Computed values

bare WC(0001), ending in W versus methylated amorphous SiO2 (a model of SiOCH), with 2.8 Si-CH3 and 1.4 OH per nm², initial uptake of bis(ethylcyclopentadienyl)ruthenium with no inhibitor, precursor at 10 Pa / transition-state theory on r2SCAN+rVV10 (no better than guessing on published processes) (remark: this method missed its lab check on sticking probabilities; first steps on ideal surfaces, not a film's selectivity; one patch of a glass that a learned potential made; the limits are for a further step that takes 1 s or no time; the slab may have a lower form; this approach missed its lab check on selectivity; uptake on SiOCH may be too high; uptake on WC(0001) may be too high) / lower bound on log₁₀(r_WC(0001)/r_SiOCH) at 150 °C: 18.8 / upper limit of the base-10 logarithm of the uptake rate on WC(0001) relative to SiOCH at 150 °C: 22.8